DFT results

[Cu(CH3O3S)(H2O)5]⁺ in aqueous solution, octahedral, doublet, ligand bound by 1 sulfuryl O; ligand, in any protonation state: methanesulfonate / B3LYP-D4/C-PCM with 12 explicit outer waters / mean bond length from Cu to the ligand's sulfuryl O 2.049 Å / Cu–water bond distance (avg.) 2.171 Å / number of hydrogen bonds accepted from the solute by outer-shell water molecules 9 / count of accepted hydrogen bonds from outer-sphere water 5